Computed values

formula	symmetry	theory	remark	result
Tl<sub>2</sub>CdZnBr<sub>6</sub>	P1, triclinic	r²SCAN+rVV10	-	calculated smallest valence-to-conduction band separation at the same k-point 3.46 eV; calculated E<sub>g</sub> (with SOC) 3.22 eV
Li<sub>2</sub>Ni<sub>2</sub>PtO<sub>6</sub>	C2/m, monoclinic	HSE06 hybrid DFT	-	calculated smallest valence-to-conduction band separation at the same k-point 1.99 eV; calculated E<sub>g</sub> (with SOC) 1.84 eV
C6H15ClN2O	P21	HSE06 hybrid DFT	-	calculated smallest valence-to-conduction band separation at the same k-point 6.02 eV; calculated E<sub>g</sub> (with SOC) 6.01 eV
Na<sub>2</sub>LiSnBr<sub>6</sub>	R3, rhombohedral	HSE06 hybrid DFT	-	calculated smallest valence-to-conduction band separation at the same k-point 0.88 eV; calculated E<sub>g</sub> (with SOC) 0.78 eV
C<sub>2</sub>H<sub>12</sub>N<sub>6</sub>O<sub>8</sub>S<sub>2</sub>Zn	I-42d, tetragonal	HSE06 hybrid DFT	-	calculated smallest valence-to-conduction band separation at the same k-point 6.54 eV; calculated E<sub>g</sub> (with SOC) 6.54 eV
LiInTeS	Cc, monoclinic	r²SCAN+rVV10	-	calculated smallest valence-to-conduction band separation at the same k-point 1.96 eV; calculated E<sub>g</sub> (with SOC) 1.88 eV
LiNd<sub>5</sub>Se<sub>8</sub>	I-4, tetragonal	HSE06 hybrid DFT	4f levels left out	calculated smallest valence-to-conduction band separation at the same k-point 2.23 eV
CaBi<sub>2</sub>S<sub>4</sub>	R-3m, rhombohedral	r²SCAN+rVV10	-	calculated smallest valence-to-conduction band separation at the same k-point 1.53 eV; calculated E<sub>g</sub> (with SOC) 0.84 eV
trigonal ScZnNaCl6	P-31c	HSE06 hybrid DFT	-	calculated smallest valence-to-conduction band separation at the same k-point 5.33 eV; calculated E<sub>g</sub> (with SOC) 5.31 eV
NpPtSb	F-43m, cubic	HSE06 hybrid DFT	-	calculated smallest valence-to-conduction band separation at the same k-point 0.54 eV
Li2ZnH4	Pnma	HSE06 hybrid DFT	-	calculated smallest valence-to-conduction band separation at the same k-point 4.89 eV; calculated E<sub>g</sub> (with SOC) 4.40 eV
Ba3Sn2P4	C2/c	HSE06 hybrid DFT	-	calculated smallest valence-to-conduction band separation at the same k-point 0.46 eV; calculated E<sub>g</sub> (with SOC) 0.44 eV; calculated smallest same-k valence-to-conduction gap with SOC 0.46 eV
SrEu<sub>2</sub>NpO<sub>6</sub>	C2/m, monoclinic	HSE06 hybrid DFT	-	calculated smallest valence-to-conduction band separation at the same k-point 0.15 eV
(O<sub>2</sub>)BiF<sub>6</sub>	P-1, triclinic	HSE06 hybrid DFT	-	calculated smallest valence-to-conduction band separation at the same k-point 2.96 eV; calculated E<sub>g</sub> (with SOC) 2.96 eV
cobalt dioxide	C2/m, monoclinic	HSE06 hybrid DFT	-	calculated smallest valence-to-conduction band separation at the same k-point 2.33 eV
C14H32B2MnO18	P-1	HSE06 hybrid DFT	-	calculated smallest valence-to-conduction band separation at the same k-point 3.53 eV